DFT results

We ran r2SCAN on orthorhombic Mg3Ni6Si5 (space group Pmmn, #59) and found that its mean atoms-in-molecules (AIM) basin volume for Mg is 5.4 Å³, its mean atoms-in-molecules (AIM) basin volume for Ni is 14.3 Å³ and its mean atoms-in-molecules (AIM) basin volume for Si is 15.9 Å³.

When tetragonal InNbPt6 (space group P4/mmm, #123) is calculated with r2SCAN, the mean atoms-in-molecules (AIM) basin volume for Nb is 11.4 Å³, the mean atoms-in-molecules (AIM) basin volume for Pt is 17.1 Å³ and the mean atoms-in-molecules (AIM) basin volume for In is 13.3 Å³.

We ran r2SCAN+rVV10 on orthorhombic AsBaMgPSr (space group Cmc2_1, #36) and found that its mean atoms-in-molecules (AIM) basin volume for Ba is 30.5 Å³, its mean atoms-in-molecules (AIM) basin volume for Sr is 19.9 Å³, its mean atoms-in-molecules (AIM) basin volume for Mg is 7.3 Å³, its mean atoms-in-molecules (AIM) basin volume for As is 43.5 Å³ and its mean atoms-in-molecules (AIM) basin volume for P is 45.2 Å³.

When tetragonal CuLa2Pd3Sb4 (space group P-4m2, #115) is calculated with r2SCAN, the mean atoms-in-molecules (AIM) basin volume for La is 23.6 Å³, the mean atoms-in-molecules (AIM) basin volume for Pd is 21.3 Å³, the mean atoms-in-molecules (AIM) basin volume for Cu is 15.9 Å³ and the mean atoms-in-molecules (AIM) basin volume for Sb is 25.1 Å³.